Calculations on MnPd₂ [Pnma] with r²SCAN yield a V/N of 14.9 Å^3/atom. Calculations on Li₁₀Cr₂N₇ [R3̄] with r²SCAN yield a D_calc of 2.24 g/cm3, a decomposition energy (negative if stable) of 136 meV/atom, an E_coh of 3.62 eV per atom and an electronic DOS g(E_F) of 0.22 per eV per atom. Calculations on KAuTe₂ [P4/mbm] with r²SCAN yield a r2SCAN-calculated ε_inf of 8.95. With HSE06, we obtain for Li₃SbS₄ (lithium thioantimonate) [P4̄3m] a V/N of 21.6 Å^3/atom. With r2SCAN+U, we obtain for Ce₃U₂O₈N₂ [C2/m] a formation energy from the elements of -3.24 eV per atom. With r2SCAN+rVV10, we obtain for Na₅TaO₅ [C2/c] a V/N of 13.7 Å^3/atom. With GGA-PBE, we obtain for Heusler Co₂VSi a magnetization M of 0.74 μB/atom. Calculations on LiTlPdF6 [P312] with r²SCAN yield a D_calc of 6.15 g/cm3, a decomposition energy (negative if stable) of 28 meV/atom and an E_coh of 3.51 eV per atom. Calculations on NaHI₂ [R3̄m] with GGA-PBE yield a G of 2.2 GPa and an elastic modulus of 6 GPa. Calculations on BaAg₂SiTe₄ [I4̄2m] with r2SCAN+rVV10 yield a D_calc of 5.88 g/cm3 and an E_coh of 3.54 eV per atom. Calculations on Ta₂NiP [Pnma] with r²SCAN yield a formation energy from the elements of -0.76 eV per atom. Calculations on CaMgRh4B4 [F222] with r²SCAN yield a magnetization M of 0.00 μB/atom. With r2SCAN+rVV10, we obtain for Tl2AgAsS4 [I-42m] a formation energy from the elements of -0.28 eV per atom. Calculations on Ag₂PdBr₆ [P3̄1c] with HSE06 yield a calculated smallest direct gap of 0.93 eV. Calculations on CuCrF₆ [R3̄] (double counting: following, kelvin: 600) with PBEsol+DMFT at 600 K, paramagnetic yield an energy gap from paramagnetic DMFT of 3.6 eV, a largest long-time local moment (z component, paramagnetic DMFT) of 2.9 Bohr magnetons and a maximum DMFT instantaneous local moment √⟨m_z²⟩ of 3.05 Bohr magnetons. With r²SCAN, we obtain for HfIrAs [Pnma] a V/N of 16.3 Å^3/atom.